DFT results

1. NiCu2Al2 [Cm]: r2SCAN+rVV10 N(E) within ~0.2 eV of E_F 0.267 states/eV per atom
2. rhombohedral SrRh2Zn [R-3m, #166], (10-10) surface, film 7.6 angstroms in thickness: r2SCAN meta-GGA N(E) within ~0.2 eV of E_F 0.972 states/eV per atom
3. monoclinic VSnS2Se2 [P2/m, #10], nanosheet, 1 ML: PBEsol+SOC N(E) within ~0.2 eV of E_F 0.543 states/eV per atom, largest on-site spin moment 0.979 μ_B, magnitude of the largest atomic orbital magnetic moment 0.023 μ_B
4. Sc4PdIn3, (110) film, about 9 Å thick (on the ordered crystal's own axes), with Ga for the outermost In: r2SCAN meta-GGA N(E) within ~0.2 eV of E_F 0.726 states/eV per atom
5. tetragonal Hf8Sn [I4/mmm, #139], (100) surface, film 9.5 angstroms in thickness: r2SCAN+SOC (remark: doubtful) N(E) within ~0.2 eV of E_F 1.115 states/eV per atom
6. CoSn4 [I41/acd], (001) surface, 17.3 Å film: DFT (PBEsol) (remark: doubtful) N(E) within ~0.2 eV of E_F 0.457 states/eV per atom
7. tetragonal Mn2AlSi [P4/mmm, #123]: r2SCAN meta-GGA N(E) within ~0.2 eV of E_F 0.710 states/eV per atom, average v_F 2.996 10⁵ m/s, spin polarisation in the vicinity of the Fermi level -81.84 %, largest on-site spin moment 1.430 μ_B
8. rhombohedral Fe3Ni [R-3m, #166], (0001) surface, film 6.5 angstroms in thickness: HSE06 hybrid DFT N(E) within ~0.2 eV of E_F 0.216 states/eV per atom, spin polarisation in the vicinity of the Fermi level -18.12 %, largest on-site spin moment 3.236 μ_B
9. trigonal Fe5Co [P-3m1, #164], (11-20) surface, film 5.9 angstroms in thickness: HSE06 hybrid DFT N(E) within ~0.2 eV of E_F 0.325 states/eV per atom, spin polarisation in the vicinity of the Fermi level -31.44 %, largest on-site spin moment 3.180 μ_B
10. cubic IrPdCuGa [F-43m, #216], (110) surface, film 10.6 angstroms in thickness: r2SCAN meta-GGA N(E) within ~0.2 eV of E_F 0.519 states/eV per atom
11. rhombohedral Ta5Mo2 [R-3m, #166], (0001) surface, film 19.5 angstroms in thickness: HISS N(E) within ~0.2 eV of E_F 0.860 states/eV per atom
12. monoclinic Ca2Ir2InSn3 [Cm, #8], (010) surface, film 8.7 angstroms in thickness: DFT-LDA N(E) within ~0.2 eV of E_F 0.564 states/eV per atom
13. CoPdNi2 [I-4m2], (100) surface, 3.6 Å film: r2SCAN meta-GGA N(E) within ~0.2 eV of E_F 1.176 states/eV per atom, spin polarisation in the vicinity of the Fermi level -71.62 %, largest on-site spin moment 2.140 μ_B
14. tetragonal Zr2TiGa2 [P4/mbm, #127], (100) surface, film 10.5 angstroms in thickness: r2SCAN+D3(BJ)-ATM N(E) within ~0.2 eV of E_F 0.609 states/eV per atom, spin polarisation in the vicinity of the Fermi level 15.02 %, largest on-site spin moment 1.267 μ_B
15. La6PSb5 [C2/m], (010) surface, 6.8 Å film: DFT (PBEsol) (remark: doubtful) N(E) within ~0.2 eV of E_F 0.643 states/eV per atom
16. tetragonal Zr4RhGa [I422, #97], (100) surface, film 9.9 angstroms in thickness: DFT-LDA N(E) within ~0.2 eV of E_F 1.108 states/eV per atom
17. tetragonal TiPd8 [I4/mmm, #139], (001) surface, film 7.7 angstroms in thickness: BLYP N(E) within ~0.2 eV of E_F 0.911 states/eV per atom
18. Ti2Al3, (100) surface slab, thickness ≈ 8 Å, indexed as {110} in the underlying cubic cell, Ge substituted for the outermost Al: DFT (PBEsol) N(E) within ~0.2 eV of E_F 0.804 states/eV per atom
19. Sr7Ca3 [P-1], (100) surface, 11.1 Å film: r2SCAN+D3(BJ) (remark: doubtful) N(E) within ~0.2 eV of E_F 1.366 states/eV per atom
20. tetragonal Hf2PdGe2 [P4/mbm, #127], (100) surface, film 13.1 angstroms in thickness: HSE12 N(E) within ~0.2 eV of E_F 0.334 states/eV per atom
21. monoclinic TiNb4 [C2/m, #12], (100) surface, film 20.2 angstroms in thickness: DFT (PBEsol) N(E) within ~0.2 eV of E_F 1.444 states/eV per atom
22. hexagonal diindium selenide (In2Se) [P63/mmc, #194]: HSEsol+SOC N(E) within ~0.2 eV of E_F 0.274 states/eV per atom
23. hexagonal FeAl6Si2 [P-62m, #189], (10-10) surface, film 5.8 angstroms in thickness: r2SCAN meta-GGA N(E) within ~0.2 eV of E_F 0.294 states/eV per atom, spin polarisation in the vicinity of the Fermi level 14.03 %, largest on-site spin moment 1.698 μ_B
24. monoclinic Mg2GaAl2 [P2/m, #10], (001) surface, film 13.8 angstroms in thickness: DFT-LDA N(E) within ~0.2 eV of E_F 0.542 states/eV per atom